Computed values

Mg2Ni3P (R-3m), (0001) top surface, current in that plane and perpendicular to [11-20], single crystal with fully diffuse surfaces; r²SCAN + a Boltzmann size-effect model (remark: not checked against measurements; its bulk resistivity comes from a calculation that missed its lab check); film resistivity ρ at t = 5 nm, T = 295 K: 45.1 μΩ cm; film resistivity ρ at t = 10 nm, T = 295 K: 35.2 μΩ cm; film resistivity ρ at t = 20 nm, T = 295 K: 30.0 μΩ cm
L10 PtZn (P4/mmm), (101) top surface, current in that plane and perpendicular to [010], single crystal with fully diffuse surfaces; r²SCAN + a Boltzmann size-effect model (remark: not checked against measurements; its bulk resistivity comes from a calculation that missed its lab check); film resistivity ρ at t = 5 nm, T = 295 K: 10.8 μΩ cm; film resistivity ρ at t = 10 nm, T = 295 K: 7.05 μΩ cm; film resistivity ρ at t = 20 nm, T = 295 K: 5.00 μΩ cm
L10 CuAu (P4/mmm, No. 123), (001) surface orientation, [100] transport direction, no grain boundaries, purely diffuse surface scattering; RPBE + a Boltzmann size-effect model (remark: not checked against measurements; its bulk resistivity comes from a calculation that missed its lab check; the lattice has imaginary phonons at 295 K in one or more functionals); film resistivity ρ at t = 5 nm, T = 295 K: 10.4 μΩ cm; film resistivity ρ at t = 10 nm, T = 295 K: 7.33 μΩ cm; film resistivity ρ at t = 20 nm, T = 295 K: 5.48 μΩ cm
rock-salt TiC (Fm-3m), averaged over orientations, single crystal with fully diffuse surfaces; RPBE + a Boltzmann size-effect model (remark: not checked against measurements; its bulk resistivity comes from a calculation that missed its lab check); film resistivity ρ at t = 5 nm, T = 295 K: 35.8 μΩ cm; film resistivity ρ at t = 10 nm, T = 295 K: 25.4 μΩ cm; film resistivity ρ at t = 20 nm, T = 295 K: 19.6 μΩ cm; film resistivity ρ at t = 50 nm, T = 295 K: 15.9 μΩ cm
Heusler Rh2CuSn (Fm-3m), (110) top surface, current along [1-10], single crystal with fully diffuse surfaces; r²SCAN + a Boltzmann size-effect model (remark: not checked against measurements; its bulk resistivity comes from a calculation that missed its lab check); film resistivity ρ at t = 5 nm, T = 295 K: 11.1 μΩ cm; film resistivity ρ at t = 10 nm, T = 295 K: 8.11 μΩ cm; film resistivity ρ at t = 20 nm, T = 295 K: 6.40 μΩ cm
LaPd2Si2 (I4/mmm, No. 139), (001) surface orientation, [100] transport direction, no grain boundaries, purely diffuse surface scattering; r²SCAN + a Boltzmann size-effect model (remark: not checked against measurements; its bulk resistivity comes from a calculation that missed its lab check); film resistivity ρ at t = 5 nm, T = 295 K: 41.4 μΩ cm; film resistivity ρ at t = 10 nm, T = 295 K: 34.0 μΩ cm; film resistivity ρ at t = 20 nm, T = 295 K: 29.6 μΩ cm
δ-Pd2Al3 (P-3m1, No. 164), J ⟂ [0001] within the (11-20) surface plane, single crystal, Fuchs-Sondheimer-type diffuse surfaces with p = 0; r²SCAN + a Boltzmann size-effect model (remark: not checked against measurements; its bulk resistivity comes from a calculation that missed its lab check); film resistivity ρ at t = 5 nm, T = 295 K: 14.8 μΩ cm; film resistivity ρ at t = 10 nm, T = 295 K: 10.8 μΩ cm; film resistivity ρ at t = 20 nm, T = 295 K: 8.38 μΩ cm
Li2RhGa (F-43m, No. 216), (110) surface orientation, [1-10] transport direction, no grain boundaries, purely diffuse surface scattering; r²SCAN + a Boltzmann size-effect model (remark: not checked against measurements; its bulk resistivity comes from a calculation that missed its lab check); film resistivity ρ at t = 5 nm, T = 295 K: 13.4 μΩ cm; film resistivity ρ at t = 10 nm, T = 295 K: 11.0 μΩ cm; film resistivity ρ at t = 20 nm, T = 295 K: 9.54 μΩ cm
hcp ruthenium, Fuchs–Sondheimer p = 0, no grain-boundary scattering, averaged over orientations; r²SCAN + a Boltzmann size-effect model; film resistivity ρ at t = 5 nm, T = 295 K: 11.3 μΩ cm; film resistivity ρ at t = 10 nm, T = 295 K: 8.93 μΩ cm; film resistivity ρ at t = 20 nm, T = 295 K: 7.66 μΩ cm; film resistivity ρ at t = 50 nm, T = 295 K: 6.91 μΩ cm
Mg2Rh (I4/mmm, No. 139), J ⟂ [1-10] within the (110) surface plane, single crystal, Fuchs-Sondheimer-type diffuse surfaces with p = 0; r²SCAN + a Boltzmann size-effect model (remark: not checked against measurements; its bulk resistivity comes from a calculation that missed its lab check); film resistivity ρ at t = 5 nm, T = 295 K: 10.7 μΩ cm; film resistivity ρ at t = 10 nm, T = 295 K: 8.16 μΩ cm; film resistivity ρ at t = 20 nm, T = 295 K: 6.58 μΩ cm
Li2AgIn (F-43m, No. 216), Fuchs–Sondheimer p = 0, no grain-boundary scattering, averaged over orientations; r²SCAN + a Boltzmann size-effect model (remark: not checked against measurements; its bulk resistivity comes from a calculation that missed its lab check); film resistivity ρ at t = 5 nm, T = 295 K: 16.9 μΩ cm; film resistivity ρ at t = 10 nm, T = 295 K: 12.5 μΩ cm; film resistivity ρ at t = 20 nm, T = 295 K: 10.1 μΩ cm; film resistivity ρ at t = 50 nm, T = 295 K: 8.70 μΩ cm
C54 titanium digermanide, (101) top surface, current along [10-1], single crystal, fully diffuse surfaces, axes chosen so that a < b < c; r²SCAN + a Boltzmann size-effect model (remark: not checked against measurements; its bulk resistivity comes from a calculation that missed its lab check); film resistivity ρ at t = 5 nm, T = 295 K: 26.0 μΩ cm; film resistivity ρ at t = 10 nm, T = 295 K: 20.1 μΩ cm; film resistivity ρ at t = 20 nm, T = 295 K: 16.8 μΩ cm
LuPdIn (P-62m, No. 189), J ⟂ [0001] within the (11-20) surface plane, single crystal, Fuchs-Sondheimer-type diffuse surfaces with p = 0; r²SCAN + a Boltzmann size-effect model (remark: not checked against measurements; its bulk resistivity comes from a calculation that missed its lab check; the phonons aren't converged); film resistivity ρ at t = 5 nm, T = 295 K: 85.3 μΩ cm; film resistivity ρ at t = 10 nm, T = 295 K: 70.6 μΩ cm; film resistivity ρ at t = 20 nm, T = 295 K: 63.0 μΩ cm
B33 ZrAl, (011) surface orientation, [100] transport direction, no grain boundaries, purely diffuse surface scattering; r²SCAN + a Boltzmann size-effect model (remark: not checked against measurements; its bulk resistivity comes from a calculation that missed its lab check); film resistivity ρ at t = 5 nm, T = 295 K: 21.4 μΩ cm; film resistivity ρ at t = 10 nm, T = 295 K: 19.2 μΩ cm; film resistivity ρ at t = 20 nm, T = 295 K: 18.1 μΩ cm
Re3N (P-6m2, No. 187), J ⟂ [-12-10] within the (10-11) surface plane, single crystal, Fuchs-Sondheimer-type diffuse surfaces with p = 0; r²SCAN + a Boltzmann size-effect model (remark: not checked against measurements; its bulk resistivity comes from a calculation that missed its lab check); film resistivity ρ at t = 5 nm, T = 295 K: 17.7 μΩ cm; film resistivity ρ at t = 10 nm, T = 295 K: 14.4 μΩ cm; film resistivity ρ at t = 20 nm, T = 295 K: 12.8 μΩ cm
NiSi (Pmmn), averaged over orientations, single crystal with fully diffuse surfaces, with the a axis shorter than b; r²SCAN + a Boltzmann size-effect model (remark: not checked against measurements; its bulk resistivity comes from a calculation that missed its lab check); film resistivity ρ at t = 5 nm, T = 295 K: 22.6 μΩ cm; film resistivity ρ at t = 10 nm, T = 295 K: 16.5 μΩ cm; film resistivity ρ at t = 20 nm, T = 295 K: 13.0 μΩ cm; film resistivity ρ at t = 50 nm, T = 295 K: 10.9 μΩ cm